zirconia (#137), Mn interstitial; DFT-HSE06 (remark: this charge state isn't settled); distance from the Mn atom to its nearest neighbour, O (charge 0): 2.14 Å; distance from the Mn atom to its nearest neighbour, O (charge -1): 2.14 Å